Simulation summary

Formula; Space group; System; Theory; Result
Ag₅TlSe; P4/nmm; -; r2SCAN+rVV10; "energy above the lowest-energy combination of other phases 19 meV/atom; density of states at the Fermi energy 0.20 per eV per atom"
Cd₃Se₄; P4̄2₁m; -; r2SCAN+rVV10; enthalpy of formation -0.56 eV atom⁻¹
Mg₃VS₄; P6₃/mmc; -; r2SCAN+rVV10; "cutoff MFP giving half of the total lattice thermal conductivity at 300 K by the BTE with the r2SCAN meta-GGA 20.6 nm; relative weight of four-phonon processes in the scattering of heat-conducting phonons at 300 K (r2SCAN Boltzmann transport) 8.0 %"
BaLaBiTe; P4/mmm; -; r²SCAN; "ρ 6.36 g/cc; energy above the lowest-energy combination of other phases 91 meV/atom; atomization energy per atom 4.26 eV atom⁻¹"
NbNOF₆; P1̄; element: O, hole: whole; r2SCAN, with a whole hole; "O K-edge energy at the first inflection point (full core hole) 535.0 eV; photon energy of the first O K-edge NEXAFS peak (FCH) 535.4 eV; cross-section σ at the first oxygen K-edge NEXAFS peak with a full 1s hole 7.388 Mb; O K-edge XANES main peak position with a full core hole 535.4 eV"
TmScO₃; R3̄; -; r²SCAN; "ρ 6.88 g/cc; energy above the lowest-energy combination of other phases 53 meV/atom"
Ca₄Ga₆O₁₃; I4̄3m; -; a learned potential, Reuss's bound at 300 K, on a structure that the potential relaxed and DFT didn't; KR (300 K, MLIP) 96.1 GPa
potassium cuprate(III); Pmmm; -; r2SCAN+U; bulk elastic modulus 63 GPa
AgCu₂TaS₄; P4̄2m; -; HSE06; theoretical band-gap energy 2.74 eV
NaCd₁₄In; Amm2; -; r²SCAN; atomic volume 22.3 Å3/atom
Nb3W; Immm; (121) surface; r²SCAN; WF 3.85 eV
ScAsTe3; Pnma; (101) surface; r2SCAN+rVV10; E_surf 0.28 J/m2
Rb₃Ag₂GaS₄; P2₁/c; temperature: 300; Boltzmann equation in PET-MAD, on a structure that the potential relaxed and DFT didn't; "κC/(κP + κC) at 300 K (phonon BTE, ML potential) 37.64 %; Γ_4ph/Γ_total of heat-carrying modes (300 K, BTE, ML potential) 13.6 %; phonon mean free path at which the normalized cumulative κL reaches 0.5 (BTE with an MLFF, T = 300 K) 9.6 nm; lattice thermal conductivity κa at 300 K (Boltzmann transport, ML potential) 0.38 W/mK; κph,b (300 K, MLIP + BTE) 0.47 W/mK; κph ∥ c (300 K, BTE, ML potential) 0.35 W/mK"
Al₂CN; Pm; start: r²SCAN; G0W0 from r2SCAN; "G0W0 quasiparticle lifetime of holes 2 eV below the Fermi level 3.0 fs; hot-hole inelastic mean free path λh at 2 eV from one-shot GW 0.9 nm; electron inelastic mean free path λ at 5 eV in the G0W0 approximation 6.2 nm"
La(CO₃)(NO₃); P6̄m2; -; a learned potential, harmonic, on a structure that the potential relaxed and DFT didn't; "wavenumber of the lowest-lying q = 0 optical phonon computed with an ML potential (negative for an unstable mode) -64 1/cm; highest Γ-point phonon frequency without LO-TO splitting (machine-learning potential) 1537 1/cm; phonon ω_min over cell-doubling q (ML potential, < 0 if imaginary) -59 1/cm; wavenumber of the largest imaginary mode from a machine-learned force field (written as negative, 0 if absent) -64 1/cm; highest phonon frequency from a machine-learned interatomic potential 1611 1/cm"
BaPbTi₂O₆; P6₃mc; -; r2SCANh; theoretical band-gap energy 3.50 eV